Y₃Sc₂In₂N₇ (space group #166); GGA-PBEsol; elastic constant C13: 95.97 GPa; elastic constant C33: 342.6 GPa; elastic constant C44: 93.62 GPa; Poisson's ratio (Hill average): 0.253; longitudinal speed of sound in a polycrystal: 7.197 km/s; transverse speed of sound in a polycrystal: 4.140 km/s
RbTlSn₂Cl₆ (space group #146); HSE; elastic constant C13: 2.41 GPa; elastic constant C33: 3.94 GPa; elastic constant C44: 2.55 GPa; Poisson's ratio (Hill average): 0.289; longitudinal speed of sound in a polycrystal: 1.476 km/s; transverse speed of sound in a polycrystal: 0.804 km/s
CsLuSeTe (space group R3m); GGA-PBEsol; elastic constant C13: 21.61 GPa; elastic constant C33: 71.08 GPa; elastic constant C44: 23.32 GPa; Poisson's ratio (Hill average): 0.246; longitudinal speed of sound in a polycrystal: 3.138 km/s; transverse speed of sound in a polycrystal: 1.821 km/s
MoPt₂Au (space group #123); HSE12s; elastic constant C13: 186.4 GPa; elastic constant C33: 302.5 GPa; elastic constant C44: 82.01 GPa; Poisson's ratio (Hill average): 0.342; longitudinal speed of sound in a polycrystal: 4.311 km/s; transverse speed of sound in a polycrystal: 2.113 km/s
TaNiP (space group #187); GGA-PBEsol; elastic constant C13: 163.0 GPa; elastic constant C33: 318.6 GPa; elastic constant C44: 153.1 GPa; Drude plasma energy (along c): 1.853 eV; resistivity times mean free path, ρλ (mean over directions): 55.37 10⁻¹⁶ Ω m²; resistivity times mean free path, ρλ (in the basal plane): 55.30 10⁻¹⁶ Ω m²
Sc₄Ga₃N₇ (space group #166); GGA-PBEsol; elastic constant C13: 96.25 GPa; elastic constant C33: 456.4 GPa; elastic constant C44: 119.2 GPa; Poisson's ratio (Hill average): 0.238; longitudinal speed of sound in a polycrystal: 8.485 km/s; transverse speed of sound in a polycrystal: 4.975 km/s
Ga6AlN7 (space group I-4m2); GGA-PBEsol; elastic constant C13: 148.9 GPa; elastic constant C33: 270.7 GPa; elastic constant C44: 154.5 GPa; Poisson's ratio (Hill average): 0.263; Vickers hardness (empirical estimate): 16.20 GPa; longitudinal speed of sound in a polycrystal: 7.624 km/s
NbRu2Pt (space group P4/mmm); HSE; elastic constant C13: 227.0 GPa; elastic constant C33: 458.1 GPa; elastic constant C44: 242.6 GPa; Poisson's ratio (Hill average): 0.242; longitudinal speed of sound in a polycrystal: 6.325 km/s; transverse speed of sound in a polycrystal: 3.689 km/s
ordered BeS₀.₈Te₀.₂ (space group #119); LDA; elastic constant C13: 61.75 GPa; elastic constant C33: 147.1 GPa; elastic constant C44: 75.73 GPa; Poisson's ratio (Hill average): 0.225; longitudinal speed of sound in a polycrystal: 7.279 km/s; transverse speed of sound in a polycrystal: 4.336 km/s
HfZr₂O₆ (space group #162); GGA-PBEsol; elastic constant C13: 145.4 GPa; elastic constant C33: 233.7 GPa; elastic constant C44: 131.2 GPa; Poisson's ratio (Hill average): 0.285; longitudinal speed of sound in a polycrystal: 7.081 km/s; transverse speed of sound in a polycrystal: 3.880 km/s
Rb₄ZnSb₂ (space group #166); GGA-PBEsol; elastic constant C13: 5.69 GPa; elastic constant C33: 30.97 GPa; elastic constant C44: 2.62 GPa; Poisson's ratio (Hill average): 0.316; longitudinal speed of sound in a polycrystal: 2.396 km/s; transverse speed of sound in a polycrystal: 1.244 km/s
SrCaBr2 (space group R-3m); GGA-PBEsol; elastic constant C13: 10.37 GPa; elastic constant C33: 32.79 GPa; elastic constant C44: 3.30 GPa; Poisson's ratio (Hill average): 0.336; longitudinal speed of sound in a polycrystal: 2.578 km/s; transverse speed of sound in a polycrystal: 1.283 km/s